{"formula": "carbon (C)", "sg": "No. 227", "case": "H–Sn defect pair (H_i–Sn_C), charge +1, atom: C with 1 H at 1.03 Å, 3 C at 1.55 Å and 1 Sn at 1.95 Å, 1.0 Å from the defect", "xc": "r²SCAN ΔSCF", "remark": "such values missed their lab check", "initial-state C 1s binding-energy shift with respect to the pristine crystal [eV]": 0.67, "final-state term of the C 1s CLS (referenced to the defect-free bulk) [eV]": -0.10}
{"formula": "bare (0001)-oriented cobalt surface", "case": "C atom (in C6H15NSi; bonded to 3 H and C; one of 4 alike) of reacted SiH3(NiPr2) (split into C6H15NSi (on Co) and 2 × H (on Co)), 1.19 nm⁻² coverage", "xc": "r²SCAN ΔSCF on r²SCAN+rVV10 geometries", "remark": "not checked against measurements; other products may be lower", "initial-state part of the C 1s XPS chemical shift relative to carbon with 3 H and one C as bonded neighbors in SiH3(NiPr2) vapor (work function of the surface before adsorption added) [eV]": 1.17}
{"formula": "TiN(111) covered by 2/3 ML O + 1/3 ML OH, both on the N sites that continue the bulk lattice", "case": "C atom (in C4H8O; bonded to 3 H and C) of reacted butanal (turned into C4H9O2 (with OH from the slab, on Ti)), 1.08 nm⁻² coverage", "xc": "r²SCAN ΔSCF on r²SCAN+rVV10 geometries", "remark": "not checked against measurements; an idealized termination; other products may be lower", "initial-state part of the C 1s shift (relative to C bonded to 3 H and C in gaseous butanal, after adding the adsorbate-free surface's work function) [eV]": -0.56}
{"formula": "pristine NiAl (110) facet", "case": "C atom (bonded to 3 H and C) of intact adsorbed EtCOOH, 1.08 nm⁻² coverage", "xc": "r²SCAN ΔSCF on r²SCAN+rVV10 geometries", "remark": "not checked against measurements", "initial-state part of the C 1s shift (relative to C bonded to 3 H and C in gaseous EtCOOH, after adding the adsorbate-free surface's work function) [eV]": 1.21}
{"formula": "SiO2/4H-SiC (polar faces, model 2)", "case": "C atom (bonded to 4 Si at 1.89 to 1.94 Å; 1.9 Å from the defect's centre; 1.3 Å into the 4H-SiC from the interface at the Si face (0001) of 4H-SiC) at a Si dangling bond (backed by three C) (charge 0; spin moment 1 μB; 0.8 Å into the 4H-SiC from the interface at the Si face (0001) of 4H-SiC) in a stack", "xc": "PBEsol ΔSCF on HSE06 geometries", "remark": "atoms' shifts narrowly missed their lab check; one small model of the interface", "C 1s initial-state shift with respect to the average binding energy in the interior of the 4H-SiC without the defect [eV]": 0.23, "core-hole screening component of the carbon 1s XPS shift from the mean peak position inside the 4H-SiC without the defect [eV]": 0.03}
{"formula": "bare (0001)-oriented ruthenium surface", "case": "C atom (in C14H17Ru; bonded to 3 H and C) of the adsorbed product of the step Ru(EtCp)2 → C14H17Ru* + H* (Ru(EtCp)2 dissociates at a C-H bond of an ethyl's CH3), 0.99 nm⁻² coverage", "xc": "r²SCAN ΔSCF on r²SCAN+rVV10 geometries", "remark": "not checked against measurements; the product may have lower forms", "initial-state part of the C 1s shift (relative to C bonded to 3 H and C in gaseous Ru(EtCp)2, after adding the adsorbate-free surface's work function) [eV]": 1.84}
{"formula": "a-Al2O3 (7.2 OH/nm²)", "case": "C atom (bonded to 3 H and C) of intact adsorbed MeCHO, 0.90 nm⁻² coverage", "xc": "r²SCAN ΔSCF on r²SCAN+rVV10 geometries", "remark": "not checked against measurements; one small patch, and a learned potential made the glass; the surface is metastable, as it has a lower form; at best metastable, as a reacted form is lower", "initial-state part of the C 1s shift (relative to C bonded to 3 H and C in gaseous MeCHO) [eV]": 0.93}
{"formula": "bare AlN(10-10)", "case": "C atom (bonded to H and 2 C; C-C 1.38 to 1.39 Å; one of 2 alike) of intact adsorbed pyridine, coverage 1.08 per nm²", "xc": "r²SCAN ΔSCF on r²SCAN+rVV10 geometries", "remark": "not checked against measurements", "initial-state part of the C 1s shift (relative to C bonded to H and 2 C in gaseous pyridine, 1.39 and 1.39 Å from its heavy neighbours) [eV]": 1.50}
{"formula": "Si(100)-(2×1), with one H on each dimer atom", "case": "C atom (in CH3Zn; bonded to 3 H and Zn) of reacted ZnMe2 (split into CH3Zn (on Si) and CH3 (on Si)), coverage 0.85 per nm²", "xc": "r²SCAN ΔSCF on r²SCAN+rVV10 geometries", "remark": "not checked against measurements; other products may be lower", "initial-state part of the C 1s shift (relative to C bonded to 3 H and Zn in gaseous ZnMe2) [eV]": 0.51}
{"formula": "bare monoclinic-phase HfO2 (-111) substrate", "case": "C atom (in C5H7O2; bonded to O and 2 C; one of 2 alike) of reacted acetylacetone (enol) (split into C5H7O2 (on Hf) and H (on O)), 0.76 nm⁻² coverage", "xc": "r²SCAN ΔSCF on r²SCAN+rVV10 geometries", "remark": "not checked against measurements; other products may be lower", "initial-state part of the C 1s shift (relative to C bonded to O and 2 C in gaseous Hacac, 1.31, 1.38 and 1.49 Å from its heavy neighbours) [eV]": 0.77}
{"formula": "Mo(110), with half a layer of O in threefold hollows (2×1)", "case": "C atom (bonded to 3 H and C) of intact adsorbed BuNH2, coverage 0.89 per nm²", "xc": "r²SCAN ΔSCF on r²SCAN+rVV10 geometries", "remark": "not checked against measurements", "initial-state part of the C 1s shift (relative to C bonded to 3 H and C in gaseous BuNH2, after adding the adsorbate-free surface's work function) [eV]": 0.94}
{"formula": "CoSi2(111) (bare, Si-Co-Si termination)", "case": "C atom (bonded to 3 H and C; one of 4 alike) of intact adsorbed Hf(NEtMe)4, 0.91 nm⁻² coverage", "xc": "r²SCAN ΔSCF on r²SCAN+rVV10 geometries", "remark": "not checked against measurements", "initial-state part of the C 1s shift (relative to C bonded to 3 H and C in gaseous Hf(NEtMe)4, after adding the adsorbate-free surface's work function) [eV]": 2.02}
{"formula": "bare (111)-oriented copper surface", "case": "C atom (bonded to 3 H and Si; one of 2 alike) of intact adsorbed SiMe2(NMe2)2, 1.14 nm⁻² coverage", "xc": "r²SCAN ΔSCF on r²SCAN+rVV10 geometries", "remark": "not checked against measurements", "initial-state part of the C 1s shift (relative to C bonded to 3 H and Si in gaseous SiMe2(NMe2)2, after adding the adsorbate-free surface's work function) [eV]": 1.90}
{"formula": "4H-silicon carbide", "case": "C–Mg defect pair (C_i–Mg_Si), 4H polytype, charge 0, on the Si site with 4 C at 1.88 to 1.89 Å and the C site with 4 Si at 1.88 to 1.90 Å, atom: C with 1 C at 1.24 Å, 2 Si at 1.88 to 1.91 Å and 1 Mg at 2.26 Å, part of the defect", "xc": "r²SCAN ΔSCF", "remark": "such values missed their lab check", "initial-state term of ΔEB(C 1s) (reference: mean over C sites in the perfect lattice) [eV]": 1.25}
{"formula": "dehydrated amorphous SiO2 surface exposing strained silicon atoms and bearing 1.4 free OH groups per square nanometer", "case": "C atom (bonded to 3 H and C) of intact adsorbed MeCHO, 0.69 nm⁻² coverage", "xc": "r²SCAN ΔSCF on r²SCAN+rVV10 geometries", "remark": "not checked against measurements; one small patch, and a learned potential made the glass; the surface is metastable, as it has a lower form; at best metastable, as a reacted form is lower", "initial-state part of the C 1s shift (relative to C bonded to 3 H and C in gaseous MeCHO) [eV]": 1.48}
{"formula": "beta-Si3N4", "sg": "P63/m", "case": "C on Si's site next to a vacancy of N, charge +1, on the N site with 3 Si at 1.73 Å, atom: C with 3 N at 1.38 to 1.40 Å, part of the defect", "xc": "r²SCAN ΔSCF", "remark": "such values missed their lab check", "initial-state component of the C 1s XPS chemical shift, referenced to carbon substituting for silicon in the 0 charge state [eV]": 0.16}
{"formula": "hydroxylated hexagonal La2O3(0001), with 10.0 OH per nm²", "case": "C atom (in C9H17N2Zr; bonded to 3 H and N; one of 4 alike) of the adsorbed product of the step O-H* + ZrCp(NMe2)3 → O-Zr(C5H5)(NMe2)2* + HNMe2, coverage 0.83 per nm²", "xc": "r²SCAN ΔSCF on r²SCAN+rVV10 geometries", "remark": "not checked against measurements; one of several forms of this termination; the surface is metastable, as it has a lower form; the product may have lower forms", "initial-state part of the C 1s shift (relative to C bonded to 3 H and N in gaseous ZrCp(NMe2)3) [eV]": -0.69}
{"formula": "clean amorphous InGaZnO4 surface", "case": "C atom (in CHO2; bonded to H and 2 O) of reacted HCOOH (split into CHO2 (on In and Zn) and H (on O)), 0.86 nm⁻² coverage", "xc": "r²SCAN ΔSCF on r²SCAN+rVV10 geometries", "remark": "not checked against measurements; one small patch, and a learned potential made the glass; other products may be lower", "initial-state part of the C 1s shift (relative to C bonded to H and 2 O in gaseous HCOOH) [eV]": 1.13}
{"formula": "clean, distorted cubic TaN(100) surface", "case": "C atom (in C6H15NSi; bonded to 3 H and C; one of 4 alike) of reacted SiH3(NiPr2) (split into C6H16NSi (on N and Ta) and H (on Ta)), 0.65 nm⁻² coverage", "xc": "r²SCAN ΔSCF on r²SCAN+rVV10 geometries", "remark": "not checked against measurements; the thin slab distorts; the surface is metastable, as it has a lower form; the slab is probably too thin, so it may be 0.4 eV off; other products may be lower", "initial-state part of the C 1s XPS chemical shift relative to carbon with 3 H and one C as bonded neighbors in SiH3(NiPr2) vapor (work function of the surface before adsorption added) [eV]": 0.28}
{"formula": "clean C54-TiSi2(001)", "case": "C atom (bonded to 3 H and Si; one of 4 alike) of intact adsorbed SiMe3(NHSiMe3), 0.64 nm⁻² coverage", "xc": "r²SCAN ΔSCF on r²SCAN+rVV10 geometries", "remark": "not checked against measurements; the thin slab distorts; the surface is metastable, as it has a lower form; a bond of the surface opens", "initial-state part of the C 1s shift (relative to C bonded to 3 H and Si in gaseous SiMe3(NHSiMe3), after adding the adsorbate-free surface's work function) [eV]": 0.75}
{"formula": "0.25 ML O(fcc)/Ir(111)-(2×2)", "case": "C atom (bonded to 3 H and C) of intact adsorbed (1,3-cyclohexadiene)(methylcyclopentadienyl)iridium, 0.98 nm⁻² coverage", "xc": "r²SCAN ΔSCF on r²SCAN+rVV10 geometries", "remark": "not checked against measurements", "initial-state part of the C 1s shift (relative to C bonded to 3 H and C in gaseous Ir(MeCp)(chd), after adding the adsorbate-free surface's work function) [eV]": 2.09}
{"formula": "monoclinic zirconia", "case": "Si–C defect pair (Si_Zr–C_O), charge +2, on the O site with 3 Zr at 2.05 to 2.16 Å, atom: C with 2 O at 1.43 to 1.47 Å, 1 Si at 1.85 Å and 1 Zr at 2.44 Å, part of the defect", "xc": "r²SCAN ΔSCF", "remark": "such values missed their lab check", "initial-state C 1s binding-energy shift with respect to the C interstitial with charge +4 [eV]": -5.49}
{"formula": "bare Rh(111)", "case": "C atom (in C8H10O2Ru; bonded to 3 C and Ru; one of 2 alike) of the adsorbed product of the step Ru(dmbd)(CO)3 → Ru(dmbd)(CO)2* + CO* (dmbd = 2,3-dimethylbutadiene), coverage 1.01 per nm²", "xc": "r²SCAN ΔSCF on r²SCAN+rVV10 geometries", "remark": "not checked against measurements; the product may have lower forms", "initial-state part of the C 1s shift (relative to C bonded to 3 C and Ru in gaseous Ru(dmbd)(CO)3, after adding the adsorbate-free surface's work function) [eV]": 0.49}
{"formula": "Si0.5Ge0.5(100)(2×1) surface with one hydrogen atom bonded to each end of every dimer", "case": "C atom (in C4H12HfO4; bonded to 3 H and O; C-O 1.46 Å) of reacted Hf(OMe)4 (inserted into a surface Ge-Si bond), 0.82 nm⁻² coverage", "xc": "r²SCAN ΔSCF on r²SCAN+rVV10 geometries", "remark": "not checked against measurements; one random arrangement of the alloy; other products may be lower", "initial-state part of the C 1s shift (relative to C bonded to 3 H and O in gaseous Hf(OMe)4) [eV]": 1.26}
{"formula": "bare (111)-oriented aluminum surface", "case": "C atom (bonded to 3 H and C) of intact adsorbed EtSH, 0.91 nm⁻² coverage", "xc": "r²SCAN ΔSCF on r²SCAN+rVV10 geometries", "remark": "not checked against measurements", "initial-state part of the C 1s shift (relative to C bonded to 3 H and C in gaseous EtSH, after adding the adsorbate-free surface's work function) [eV]": 0.85}
{"formula": "pristine MgO (100) facet", "case": "C atom (in C5H7O2; bonded to O and 2 C; one of 2 alike) of reacted acetylacetone (enol) (split into C5H7O2 (on Mg) and H (on O)), 0.71 nm⁻² coverage", "xc": "r²SCAN ΔSCF on r²SCAN+rVV10 geometries", "remark": "not checked against measurements; other products may be lower", "initial-state part of the C 1s shift (relative to C bonded to O and 2 C in gaseous Hacac, 1.31, 1.38 and 1.49 Å from its heavy neighbours) [eV]": -0.78}
{"formula": "bare Ge(100) in the p(2×2) buckled-dimer reconstruction", "case": "C atom (bonded to 3 H and C) of intact adsorbed acetic acid, 0.78 nm⁻² coverage", "xc": "r²SCAN ΔSCF on r²SCAN+rVV10 geometries", "remark": "not checked against measurements", "initial-state C 1s binding energy shift with respect to C bound to 3 H and another C in gaseous AcOH [eV]": 1.19}